## Σ5 (210)[001] symmetric tilt grain boundary in bcc Fe
DFT-r2SCAN results
remark: r2SCAN probably overstates its magnetism
shortest Fe-Fe distance: 2.37 Å